First-principles data

Task: estimate the PBEsol result for NbP2 [C2/m] (+1.2% [010] uniaxial strain).
Answer: strain energy 1.700 meV atom⁻¹ and uniaxial stress (+ tensile, − compressive) 2.877 GPa

Q: What does PBEsol give for ScAlN2 [I41/amd] ((001) biaxial strain, ε∥ = +1.5%, ε⊥ = 0)?
A: The strain energy is 6.240 meV atom⁻¹ and the average in-plane stress (tensile positive) is 6.753 GPa.

Q: What does r2SCAN give for AlBNP [Pmm2] (-2% (010) biaxial strain) (remark: doubtful)?
A: The strain energy is 6.847 meV atom⁻¹.

Task: estimate the r2SCAN result for YScIn2N4 [P4/mmm] (+3.6% (001) biaxial strain).
Answer: strain energy 30.86 meV atom⁻¹ and average in-plane stress (tensile positive) 9.655 GPa